Relaxed structures from a DFT study of these cases:
- an O vacancy with added H near the interface of SiO2 on the polar faces of 4H-SiC
- an O vacancy near the interface of SiO2 on the polar faces of 4H-SiC

They can include metastable forms and reference structures, such as a clean host or a free molecule. Learned potentials proposed many of the starting structures, and made any amorphous part.

A periodic cell (C91H9O62Si120, net moment 1 μB), relaxed in r2SCAN:
282
Lattice="11.0972 0 0 -0.4268 11.089 0 -0.8096 0.6209 25.9901" pbc="T T T"
C 4.065 4.639 0.528
C 4.932 1.631 0.641
C 3.166 7.623 0.647
C 10.844 0.121 0.745
C 1.889 2.387 0.733
C 9.998 3.065 0.721
C 6.155 6.862 0.697
C 8.272 9.029 0.694
C 2.313 10.559 0.744
C 7.946 1.028 0.752
C 7.029 3.887 0.778
C 1.054 5.351 0.785
C 9.193 6.058 0.787
C 0.182 8.297 0.795
C 5.298 9.813 0.778
Si 3.628 2.899 1.232
Si 2.782 5.864 1.24
Si 0.609 3.612 1.312
Si 5.742 5.13 1.302
Si 7.861 7.318 1.336
Si 4.877 8.086 1.335
Si 1.892 8.823 1.345
Si 7.027 10.316 1.276
Si 1.456 0.668 1.361
Si 6.59 2.174 1.355
Si 8.737 4.32 1.375
Si -0.204 6.581 1.409
Si 9.982 9.506 1.365
Si 4.029 11.041 1.353
Si 9.632 1.376 1.472
C 1.47 0.676 3.244
C 6.593 2.155 3.238
C 3.623 2.901 3.159
C 0.621 3.623 3.217
C 8.741 4.359 3.25
C 5.737 5.117 3.201
C 2.782 5.856 3.167
C 7.883 7.321 3.223
C 4.885 8.077 3.219
C 1.907 8.812 3.232
C 10.002 9.53 3.248
C 7.035 10.314 3.191
C 4.035 11.038 3.235
C 9.605 1.4 3.311
C -0.218 6.582 3.273
Si 3.186 1.182 3.849
Si 5.312 3.392 3.844
Si 2.343 4.132 3.814
Si 7.448 5.597 3.85
Si 4.467 6.349 3.845
Si 6.599 8.574 3.834
Si 6.172 0.432 3.858
Si 0.215 1.911 3.896
Si 8.302 2.639 3.882
Si 10.452 4.852 3.873
Si 1.502 7.078 3.853
Si 9.589 7.809 3.878
Si 3.611 9.31 3.864
Si 0.62 10.035 3.872
Si 8.731 10.761 3.887
C 5.316 3.386 5.745
C 2.346 4.128 5.729
C 7.45 5.6 5.743
C 4.466 6.35 5.742
C 1.497 7.08 5.748
C 6.597 8.569 5.735
C 6.173 0.421 5.752
C 3.188 1.177 5.754
C 0.206 1.907 5.778
C 8.302 2.637 5.764
C 10.45 4.854 5.758
C 9.59 7.813 5.764
C 3.613 9.308 5.76
C 0.626 10.037 5.769
C 8.73 10.763 5.77
Si 1.485 0.676 6.397
Si 9.585 1.403 6.38
Si 6.591 2.143 6.376
Si 3.616 2.897 6.384
Si 0.644 3.635 6.376
Si 8.736 4.366 6.369
Si 5.739 5.115 6.366
Si 2.768 5.849 6.381
Si -0.212 6.583 6.368
Si 7.872 7.332 6.362
Si 4.893 8.073 6.376
Si 1.912 8.804 6.388
Si 10.015 9.538 6.394
Si 7.022 10.283 6.392
Si 4.041 11.031 6.389
C 8.738 4.363 8.249
C 5.734 5.116 8.249
C -0.208 6.587 8.247
C 7.869 7.338 8.24
C 1.484 0.677 8.289
C 9.584 1.398 8.255
C 6.588 2.133 8.261
C 3.619 2.892 8.286
C 0.649 3.634 8.258
C 2.765 5.847 8.281
C 4.893 8.072 8.271
C 1.912 8.804 8.28
C 10.016 9.542 8.281
C 7.021 10.286 8.286
C 4.04 11.027 8.288
Si 7 3.863 8.842
Si 9.168 6.119 8.831
Si 7.881 0.924 8.917
Si 4.888 1.658 8.941
Si 1.915 2.407 8.926
Si 10.045 3.113 8.853
Si 4.04 4.614 8.921
Si 1.058 5.352 8.913
Si 6.171 6.837 8.894
Si 3.194 7.572 8.92
Si 0.203 8.307 8.903
Si 8.303 9.052 8.906
Si 5.315 9.791 8.925
Si 2.336 10.53 8.917
Si -0.659 11.273 8.909
C 10.056 3.1 10.717
C 6.991 3.853 10.695
C 9.167 6.124 10.682
C 7.884 0.928 10.83
C 1.913 2.415 10.835
C 4.043 4.615 10.831
C 1.057 5.348 10.825
C 6.172 6.835 10.792
C 3.198 7.573 10.828
C 0.198 8.301 10.796
C 8.301 9.05 10.803
C 5.315 9.79 10.831
C 2.331 10.53 10.807
C -0.663 11.28 10.803
C 4.886 1.656 10.872
Si 8.738 4.359 11.113
Si 1.477 0.68 11.418
Si 5.777 5.097 11.399
Si -0.252 6.566 11.406
Si 7.887 7.304 11.398
Si 1.901 8.805 11.427
Si 10.019 9.548 11.405
Si 7.026 10.284 11.448
Si 9.593 1.431 11.46
Si 6.611 2.168 11.458
Si 3.606 2.906 11.507
Si 0.609 3.627 11.464
Si 2.769 5.849 11.464
Si 4.907 8.065 11.472
Si 4.026 11.003 11.485
C 8.744 4.343 12.838
C 1.481 0.681 13.276
C 5.82 5.084 13.281
C -0.28 6.538 13.31
C 7.906 7.275 13.296
C 1.883 8.8 13.303
C 10.021 9.563 13.276
C 7.026 10.283 13.339
C 9.589 1.456 13.442
C 6.625 2.179 13.394
C 0.57 3.63 13.422
C 2.788 5.862 13.372
C 4.924 8.058 13.417
C 4.023 10.984 13.408
C 3.588 2.924 13.473
Si 7.641 5.442 13.812
Si 8.36 2.883 13.896
Si 10.2 4.797 13.866
Si 4.559 6.302 13.936
Si 1.425 7.077 13.909
Si 9.601 7.819 13.861
Si 0.622 10.049 13.898
Si 8.734 10.782 13.944
Si 6.172 0.43 13.973
Si 3.168 1.15 13.975
Si 0.23 1.878 14.006
Si 5.353 3.415 13.974
Si 6.667 8.53 13.977
Si 3.561 9.22 14.043
Si 2.252 4.198 14.056
C 8.724 4.411 15.164
H 1.264 7.152 15.357
O 9.544 7.952 15.494
O 0.675 10.214 15.546
O 6.05 0.427 15.589
O 2.962 1.028 15.608
O 5.517 3.625 15.608
O 4.796 6.165 15.568
O 6.993 8.568 15.612
O 8.739 10.525 15.578
O 0.434 1.663 15.669
O 2 4.479 15.677
O 3.334 8.944 15.663
Si 8.492 9.013 16.146
Si 1.536 0.547 16.236
H 8.704 4.452 16.25
Si 5.193 4.914 16.534
H 10.401 1.744 17.101
Si 2.407 5.131 17.113
O 2.449 6.747 17.107
Si 3.086 8.243 17.121
Si 6.22 0.739 17.15
O 7.446 1.779 17.307
O 3.888 4.567 17.425
O 6.283 5.283 17.664
O 8.763 8.958 17.715
O 4.885 1.444 17.759
O 4.548 8.173 17.797
O 1.222 11.501 17.839
O 6.086 10.399 17.871
O 10.011 1.515 17.957
O 2.095 9.102 18.074
O 1.514 4.585 18.349
Si 8.599 2.138 18.381
O 8.719 3.759 18.521
Si 5.587 9.061 18.644
O 8.956 6.468 18.691
Si 8.4 7.975 18.942
Si 1.481 10.32 18.949
O 6.788 8.06 19.054
Si 4.569 2.209 19.158
O 3.01 2.606 19.299
Si 5.892 5.034 19.26
O 5.51 3.474 19.415
Si 8.707 5.066 19.481
Si 1.894 3.701 19.669
H 4.837 5.921 19.738
O 0.075 10.001 19.67
O 8.143 1.424 19.764
O 4.862 9.55 19.989
O 7.237 5.231 20.142
O 0.539 2.98 20.192
O 2.511 10.668 20.172
O 4.979 1.157 20.306
O 9.067 8.556 20.282
O 9.81 4.851 20.637
Si 4.061 10.758 20.678
Si -1.002 9.672 20.83
O 2.424 4.646 20.909
Si 8.658 1.141 21.264
Si -0.518 3.574 21.279
O 9.241 10.961 21.305
O 9.519 2.449 21.7
O 1.009 6.672 21.789
O -0.238 9.013 22.104
O 7.344 0.912 22.202
Si 1.624 5.226 22.203
O 4.507 10.656 22.234
O 0.389 4.181 22.503
Si 0.128 7.603 22.781
O 9.852 6.787 23.148
Si 5.614 11.521 23.063
O 2.471 5.487 23.562
O 5.222 1.591 23.802
O 8.473 4.394 23.993
O 1.056 7.822 24.112
O 4.08 3.699 24.233
O 2.647 1.539 24.349
O 9.685 2.041 24.291
Si 9.399 5.746 24.323
O 5.055 5.987 24.307
O 3.884 8.155 24.278
O 6.648 8.249 24.277
O 2.286 10.05 24.305
O 8.694 10.38 24.326
O 6.143 10.657 24.309
O -0.023 11.296 24.313
Si 3.66 5.174 24.631
Si 4.079 2.197 24.745
Si 5.291 7.512 24.821
Si 2.381 8.511 24.782
Si 7.301 9.674 24.833
Si 1.478 11.302 24.889
Si 9.604 11.648 24.871
Si 8.68 3.109 25.001
O 7.373 2.109 25.337
O 8.542 6.728 25.328
H 1.024 2.998 25.625
H 6.239 4.499 25.673
H 0.218 5.976 25.672
H -0.643 8.875 25.689
H 4.458 10.438 25.675

A periodic cell (C91H9O62Si120, net moment 1 μB), relaxed in r2SCAN:
282
Lattice="11.0972 0 0 -0.4268 11.089 0 -0.8096 0.6209 25.9901" pbc="T T T"
C 4.066 4.645 0.521
C 4.934 1.635 0.641
C 3.17 7.633 0.644
C 10.847 0.127 0.75
C 1.89 2.392 0.733
C 10.004 3.066 0.737
C 1.035 5.349 0.731
C 6.152 6.871 0.7
C 8.271 9.039 0.701
C 2.313 10.568 0.744
C 7.95 1.036 0.753
C 7.028 3.892 0.774
C 9.173 6.066 0.781
C 0.18 8.301 0.788
C 5.299 9.82 0.783
Si 3.629 2.904 1.229
Si 2.768 5.868 1.212
Si 0.609 3.62 1.304
Si 5.741 5.136 1.3
Si 7.854 7.328 1.343
Si 4.874 8.094 1.339
Si 1.89 8.829 1.341
Si 7.027 10.326 1.281
Si 1.457 0.675 1.364
Si 6.591 2.178 1.354
Si 8.739 4.324 1.367
Si -0.212 6.579 1.386
Si 9.984 9.512 1.366
Si 4.029 11.048 1.355
Si 9.634 1.381 1.478
C 2.773 5.859 3.147
C 1.47 0.681 3.245
C 6.593 2.16 3.237
C 3.622 2.906 3.156
C 0.622 3.63 3.21
C 8.738 4.366 3.244
C 5.734 5.121 3.197
C 7.878 7.328 3.226
C 4.883 8.082 3.221
C 1.905 8.817 3.228
C 10.002 9.534 3.248
C 7.034 10.319 3.194
C 4.034 11.044 3.236
C 9.605 1.404 3.315
C -0.221 6.584 3.257
Si 3.185 1.188 3.849
Si 5.311 3.396 3.842
Si 2.341 4.137 3.808
Si 7.445 5.602 3.848
Si 4.459 6.352 3.835
Si 1.496 7.081 3.842
Si 6.596 8.579 3.837
Si 6.17 0.437 3.86
Si 0.214 1.918 3.894
Si 8.301 2.644 3.88
Si 10.45 4.858 3.866
Si 9.588 7.812 3.873
Si 3.607 9.315 3.863
Si 0.619 10.04 3.872
Si 8.73 10.764 3.889
C 5.314 3.389 5.743
C 2.344 4.132 5.724
C 7.447 5.603 5.741
C 4.462 6.352 5.735
C 1.494 7.082 5.741
C 6.595 8.573 5.736
C 6.171 0.425 5.752
C 3.187 1.181 5.754
C 0.205 1.911 5.777
C 8.3 2.641 5.762
C 10.448 4.858 5.753
C 9.589 7.816 5.76
C 3.61 9.311 5.758
C 0.624 10.04 5.768
C 8.728 10.766 5.771
Si 1.483 0.68 6.395
Si 9.584 1.406 6.378
Si 6.589 2.146 6.375
Si 3.614 2.901 6.382
Si 0.642 3.639 6.373
Si 8.734 4.369 6.366
Si 5.735 5.119 6.362
Si 2.765 5.852 6.377
Si -0.214 6.586 6.364
Si 7.87 7.335 6.36
Si 4.889 8.076 6.374
Si 1.909 8.806 6.385
Si 10.014 9.54 6.393
Si 7.019 10.286 6.393
Si 4.039 11.034 6.389
C 8.736 4.365 8.246
C 5.732 5.119 8.246
C -0.21 6.588 8.244
C 7.867 7.339 8.238
C 1.481 0.679 8.288
C 9.582 1.4 8.254
C 6.586 2.135 8.26
C 3.616 2.893 8.284
C 0.647 3.636 8.255
C 2.762 5.849 8.278
C 4.89 8.073 8.269
C 1.91 8.805 8.278
C 10.014 9.543 8.279
C 7.018 10.288 8.286
C 4.037 11.029 8.287
Si 6.998 3.865 8.84
Si 9.166 6.121 8.829
Si 7.879 0.925 8.916
Si 4.886 1.66 8.94
Si 1.912 2.409 8.924
Si 10.043 3.114 8.851
Si 4.037 4.616 8.919
Si 1.056 5.354 8.911
Si 6.168 6.839 8.892
Si 3.192 7.573 8.918
Si 0.2 8.308 8.901
Si 8.3 9.053 8.904
Si 5.312 9.792 8.924
Si 2.334 10.531 8.916
Si -0.661 11.274 8.908
C 10.054 3.1 10.715
C 6.989 3.854 10.693
C 9.165 6.124 10.68
C 7.882 0.928 10.829
C 1.91 2.414 10.834
C 4.041 4.614 10.829
C 1.055 5.348 10.823
C 6.169 6.835 10.79
C 3.196 7.573 10.826
C 0.196 8.3 10.794
C 8.299 9.05 10.801
C 5.313 9.79 10.831
C 2.329 10.53 10.807
C -0.665 11.28 10.802
C 4.883 1.656 10.871
Si 8.736 4.359 11.112
Si 1.475 0.68 11.417
Si 5.774 5.097 11.397
Si -0.254 6.566 11.404
Si 7.885 7.304 11.396
Si 1.899 8.804 11.425
Si 10.016 9.548 11.403
Si 7.024 10.284 11.448
Si 9.591 1.43 11.459
Si 6.609 2.168 11.457
Si 3.604 2.905 11.506
Si 0.607 3.626 11.463
Si 2.767 5.848 11.462
Si 4.904 8.065 11.471
Si 4.024 11.003 11.485
C 8.742 4.341 12.837
C 1.479 0.679 13.277
C 5.818 5.082 13.28
C -0.282 6.536 13.307
C 7.903 7.273 13.294
C 1.881 8.799 13.302
C 10.018 9.561 13.275
C 7.024 10.281 13.339
C 9.587 1.454 13.443
C 6.622 2.178 13.392
C 0.568 3.627 13.421
C 2.786 5.861 13.371
C 4.922 8.056 13.417
C 4.021 10.983 13.409
C 3.585 2.921 13.474
Si 7.639 5.441 13.811
Si 8.358 2.881 13.894
Si 10.198 4.796 13.864
Si 4.557 6.3 13.936
Si 1.423 7.075 13.908
Si 9.599 7.817 13.858
Si 0.62 10.046 13.897
Si 8.732 10.779 13.944
Si 6.171 0.428 13.972
Si 3.164 1.147 13.978
Si 0.228 1.875 14.007
Si 5.351 3.413 13.973
Si 6.665 8.528 13.976
Si 3.559 9.218 14.043
Si 2.25 4.196 14.054
C 8.721 4.41 15.162
H 1.26 7.149 15.354
O 9.543 7.947 15.491
O 0.67 10.207 15.545
O 6.055 0.427 15.589
O 2.956 1.021 15.613
O 5.516 3.621 15.606
O 4.797 6.162 15.567
O 6.993 8.563 15.611
O 8.738 10.518 15.579
O 0.432 1.656 15.67
O 1.998 4.473 15.674
O 3.33 8.942 15.663
Si 8.492 9.006 16.146
Si 1.529 0.537 16.241
H 8.701 4.45 16.249
Si 5.192 4.91 16.533
H 10.398 1.735 17.093
Si 2.406 5.126 17.11
O 2.447 6.741 17.101
Si 3.082 8.238 17.12
Si 6.221 0.733 17.151
O 7.443 1.775 17.32
O 3.887 4.563 17.423
O 6.283 5.274 17.665
O 8.766 8.942 17.715
O 4.882 1.432 17.758
O 4.544 8.169 17.795
O 1.207 11.48 17.846
O 10.012 1.502 17.95
O 6.089 10.39 17.867
O 2.09 9.089 18.077
O 1.511 4.58 18.343
Si 8.605 2.123 18.389
O 8.728 3.744 18.539
Si 5.587 9.053 18.64
O 8.956 6.451 18.702
Si 8.397 7.959 18.941
O 6.784 8.045 19.046
Si 1.476 10.302 18.959
Si 4.561 2.2 19.154
O 3 2.591 19.286
Si 5.887 5.025 19.259
O 5.499 3.467 19.414
Si 8.706 5.051 19.496
Si 1.889 3.692 19.661
H 4.835 5.917 19.736
O 0.083 9.968 19.702
O 8.16 1.4 19.77
O 4.867 9.544 19.987
O 7.231 5.217 20.147
O 0.528 2.982 20.181
O 2.513 10.656 20.173
O 4.974 1.152 20.306
O 9.052 8.539 20.287
O 9.793 4.841 20.671
Si 4.064 10.75 20.678
O 2.436 4.63 20.899
Si 10.091 9.638 20.852
Si 8.669 1.121 21.273
Si -0.512 3.563 21.294
O 9.247 10.936 21.324
O 9.531 2.428 21.709
O 1.032 6.657 21.786
O -0.283 8.952 22.137
O 7.349 0.902 22.204
Si 1.638 5.206 22.197
O 4.514 10.648 22.232
O 0.416 4.153 22.504
Si 0.158 7.559 22.811
Si 5.614 11.521 23.062
O 10.003 6.644 23.282
O 2.49 5.472 23.553
O 5.218 1.591 23.795
Si 8.608 6.041 23.878
O 8.538 4.395 24.024
O 1.108 7.833 24.107
O 4.123 3.709 24.241
O 9.714 2.061 24.304
O 5.063 6.009 24.308
O 3.904 8.189 24.274
O 6.652 8.273 24.283
O 2.306 10.08 24.308
O 8.691 10.401 24.33
O 6.137 10.671 24.32
O -0.019 11.296 24.315
O 2.641 1.567 24.353
Si 3.673 5.178 24.629
Si 4.085 2.205 24.745
Si 5.292 7.533 24.827
Si 2.404 8.541 24.784
Si 7.301 9.7 24.846
Si 1.482 11.322 24.89
Si 9.612 11.662 24.877
Si 8.711 3.126 25.023
O 7.399 2.114 25.34
O 8.559 6.761 25.34
H 1.027 2.999 25.625
H 0.166 5.997 25.625
H 6.231 4.489 25.67
H -0.643 8.885 25.682
H 4.459 10.447 25.68

A periodic cell (C91H9O62Si120, charge -1), relaxed in r2SCAN:
282
Lattice="11.0972 0 0 -0.4268 11.089 0 -0.8096 0.6209 25.9901" pbc="T T T"
C 4.063 4.646 0.528
C 4.934 1.636 0.649
C 3.166 7.629 0.649
C 1.885 2.401 0.742
C 9.998 3.072 0.727
C 6.157 6.867 0.708
C 8.275 9.035 0.703
C 10.844 0.13 0.755
C 7.946 1.032 0.765
C 7.028 3.896 0.791
C 1.045 5.363 0.816
C 9.212 6.057 0.794
C 0.183 8.301 0.808
C 5.3 9.816 0.789
C 2.311 10.569 0.753
Si 3.621 2.913 1.23
Si 2.71 5.852 1.201
Si 0.626 3.685 1.292
Si 5.733 5.135 1.306
Si 7.875 7.313 1.332
Si 4.869 8.084 1.339
Si 1.89 8.823 1.345
Si 7.029 10.321 1.283
Si 1.456 0.687 1.365
Si 6.591 2.182 1.361
Si 8.745 4.327 1.379
Si -0.155 6.547 1.399
Si 9.99 9.508 1.37
Si 4.028 11.047 1.357
Si 9.637 1.394 1.475
C 6.594 2.162 3.248
C 3.623 2.909 3.164
C 0.618 3.617 3.234
C 5.739 5.123 3.21
C 2.797 5.866 3.179
C 7.886 7.325 3.226
C 4.888 8.082 3.228
C 1.909 8.816 3.238
C 7.037 10.318 3.2
C 4.036 11.044 3.242
C 1.471 0.681 3.253
C 9.606 1.406 3.319
C 8.743 4.365 3.26
C -0.226 6.597 3.293
C 10.003 9.537 3.257
Si 3.185 1.191 3.848
Si 5.31 3.4 3.844
Si 2.337 4.147 3.807
Si 7.451 5.602 3.849
Si 4.463 6.352 3.848
Si 1.502 7.073 3.847
Si 6.601 8.576 3.832
Si 6.172 0.438 3.859
Si 0.217 1.922 3.9
Si 8.305 2.647 3.883
Si 10.462 4.861 3.871
Si 9.594 7.812 3.881
Si 3.61 9.313 3.863
Si 0.623 10.039 3.872
Si 8.734 10.768 3.887
C 2.348 4.133 5.736
C 6.599 8.575 5.74
C 6.174 0.426 5.758
C 3.189 1.182 5.76
C 0.206 1.907 5.79
C 8.303 2.642 5.772
C 5.318 3.392 5.752
C 10.451 4.859 5.768
C 7.453 5.606 5.75
C 4.473 6.357 5.754
C 1.5 7.085 5.756
C 9.588 7.823 5.775
C 3.615 9.313 5.766
C 0.627 10.041 5.775
C 8.731 10.769 5.777
Si 1.485 0.68 6.397
Si 9.588 1.408 6.381
Si 6.592 2.149 6.375
Si 3.616 2.904 6.383
Si 0.646 3.639 6.374
Si 8.739 4.372 6.368
Si 5.742 5.122 6.367
Si 2.771 5.854 6.378
Si -0.21 6.589 6.365
Si 7.874 7.338 6.363
Si 4.896 8.078 6.376
Si 1.913 8.807 6.387
Si 10.016 9.543 6.394
Si 7.023 10.288 6.391
Si 4.041 11.036 6.388
C 7.869 7.342 8.246
C 1.486 0.682 8.296
C 9.585 1.403 8.262
C 6.589 2.138 8.266
C 3.62 2.896 8.291
C 0.651 3.638 8.263
C 8.739 4.367 8.255
C 5.737 5.12 8.256
C 2.767 5.852 8.287
C -0.206 6.592 8.252
C 4.895 8.077 8.277
C 1.914 8.809 8.286
C 10.018 9.548 8.287
C 7.022 10.291 8.291
C 4.041 11.032 8.293
Si 7.002 3.868 8.844
Si 9.17 6.124 8.831
Si 7.883 0.928 8.917
Si 4.89 1.663 8.94
Si 1.916 2.412 8.925
Si 10.047 3.118 8.853
Si 4.041 4.619 8.92
Si 1.06 5.357 8.911
Si 6.172 6.842 8.894
Si 3.195 7.577 8.919
Si 0.204 8.311 8.903
Si 8.304 9.056 8.906
Si 5.316 9.796 8.925
Si 2.338 10.534 8.917
Si -0.657 11.277 8.91
C 10.058 3.104 10.721
C 6.993 3.857 10.7
C 9.169 6.128 10.686
C 7.886 0.931 10.835
C 1.915 2.418 10.839
C 4.045 4.619 10.835
C 1.058 5.352 10.829
C 6.173 6.839 10.797
C 3.199 7.577 10.831
C 0.2 8.305 10.8
C 8.303 9.055 10.807
C 5.317 9.794 10.835
C 2.333 10.534 10.812
C -0.661 11.284 10.809
C 4.888 1.66 10.876
Si 8.74 4.363 11.114
Si 1.479 0.685 11.418
Si 5.778 5.101 11.399
Si -0.251 6.571 11.405
Si 7.889 7.308 11.398
Si 1.903 8.809 11.427
Si 10.02 9.552 11.405
Si 7.028 10.288 11.448
Si 9.594 1.435 11.46
Si 6.613 2.172 11.459
Si 3.608 2.91 11.506
Si 0.611 3.631 11.463
Si 2.771 5.853 11.462
Si 4.908 8.07 11.471
Si 4.028 11.008 11.485
C 8.746 4.346 12.84
C 1.483 0.685 13.28
C 5.822 5.087 13.284
C -0.278 6.542 13.312
C 7.907 7.279 13.299
C 1.884 8.804 13.306
C 10.023 9.566 13.28
C 7.028 10.286 13.341
C 9.591 1.46 13.447
C 6.626 2.182 13.399
C 0.572 3.633 13.423
C 2.79 5.867 13.374
C 4.925 8.062 13.419
C 4.024 10.988 13.41
C 3.59 2.927 13.476
Si 7.643 5.446 13.814
Si 8.362 2.886 13.898
Si 10.202 4.801 13.867
Si 4.561 6.306 13.936
Si 1.427 7.081 13.909
Si 9.603 7.823 13.861
Si 0.624 10.052 13.899
Si 8.735 10.784 13.946
Si 6.174 0.432 13.973
Si 3.169 1.154 13.975
Si 0.232 1.881 14.007
Si 5.354 3.419 13.975
Si 6.668 8.534 13.976
Si 3.563 9.224 14.043
Si 2.254 4.202 14.053
C 8.726 4.415 15.166
H 1.265 7.155 15.356
O 9.545 7.953 15.495
O 0.676 10.217 15.548
O 6.053 0.421 15.59
O 2.964 1.031 15.61
O 5.517 3.629 15.611
O 4.799 6.171 15.569
O 6.993 8.569 15.613
O 8.739 10.524 15.581
O 0.437 1.667 15.672
O 2.003 4.483 15.673
O 3.336 8.951 15.665
Si 8.492 9.012 16.147
Si 1.537 0.55 16.238
H 8.706 4.455 16.252
Si 5.194 4.921 16.535
Si 6.221 0.735 17.149
H 10.401 1.745 17.101
Si 2.407 5.136 17.108
O 2.448 6.753 17.103
Si 3.086 8.248 17.121
O 7.446 1.775 17.306
O 3.889 4.576 17.425
O 6.284 5.287 17.666
O 8.759 8.951 17.715
O 4.885 1.439 17.753
O 4.548 8.172 17.796
O 1.223 11.502 17.84
O 6.088 10.395 17.871
O 10.008 1.508 17.953
O 2.096 9.106 18.074
O 1.508 4.586 18.334
Si 8.598 2.131 18.384
O 8.715 3.753 18.517
Si 5.585 9.059 18.647
O 8.952 6.46 18.688
Si 8.399 7.968 18.944
Si 1.477 10.321 18.953
O 6.785 8.056 19.056
Si 4.567 2.206 19.151
O 3.01 2.608 19.277
Si 5.895 5.03 19.261
O 5.513 3.469 19.404
Si 8.71 5.058 19.483
Si 1.893 3.702 19.655
H 4.839 5.915 19.742
O 0.067 10 19.662
O 8.141 1.415 19.763
O 4.853 9.55 19.986
O 7.24 5.223 20.142
O 0.539 2.968 20.158
O 2.507 10.668 20.174
O 4.973 1.155 20.299
O 9.068 8.547 20.279
O 9.817 4.837 20.63
Si 4.058 10.759 20.684
Si -1 9.661 20.833
O 2.429 4.65 20.883
Si 8.656 1.132 21.268
Si -0.505 3.557 21.265
O 9.235 10.948 21.298
O 9.529 2.435 21.685
O 0.994 6.653 21.78
O -0.227 9.004 22.092
O 7.339 0.91 22.198
Si 1.634 5.22 22.194
O 4.51 10.657 22.232
O 0.421 4.145 22.47
Si 0.127 7.591 22.788
O 9.842 6.802 23.148
Si 5.614 11.519 23.074
O 2.496 5.48 23.534
O 5.218 1.587 23.804
O 8.439 4.408 24.009
O 1.084 7.833 24.081
O 4.093 3.702 24.235
O 9.664 2.049 24.291
Si 9.436 5.724 24.313
O 5.051 5.997 24.31
O 3.896 8.178 24.285
O 6.665 8.241 24.299
O 2.284 10.063 24.311
O 8.695 10.392 24.331
O 6.146 10.645 24.306
O -0.025 11.32 24.318
O 2.65 1.547 24.354
Si 3.659 5.175 24.64
H -0.418 5.077 24.675
Si 4.082 2.203 24.756
Si 5.293 7.516 24.835
Si 2.384 8.52 24.79
Si 7.311 9.673 24.846
Si 1.476 11.313 24.901
Si 9.601 11.665 24.883
Si 8.664 3.127 25.011
O 7.362 2.111 25.347
O 8.611 6.692 25.341
H 1.022 3.014 25.634
H 6.241 4.508 25.686
H -0.641 8.867 25.703
H 4.457 10.44 25.686
